* O atom in an interstitial site of the asymmetric 70° (10 6̄ 4̄ 1)/(8 6̄ 2̄ 9̄) GB in hcp Ru, 137 sites prescreened with a machine-learned potential, this one at rank 41 from the most stable, 0.99 solute atoms per square nanometre: r2SCAN meta-GGA (remark: it moved off that site as it relaxed) d_min(O-Ru) 2.02 Å, Bader charge of the O solute -0.98 e, O solute Voronoi volume 10.7 Å³